{"compound": "elemental silicon", "system": "substitutional gold atom, charge +1, spin 1, about Cs symmetry, nucleus: Si with 4 Si at 2.35 to 2.36 Å, 5.94 Å from the atom with the most spin, mean of 2 alike", "method": "HSE06", "remark": "the ground state is unsure", "net spin within the atom's Voronoi cell [electrons]": 0.034, "s contribution to the site's PAW-sphere spin magnetisation [electrons]": 0.002, "net p-electron spin within the atom's projector augmented-wave sphere [electrons]": 0.014, "d contribution to the site's PAW-sphere spin magnetisation [electrons]": 0.001}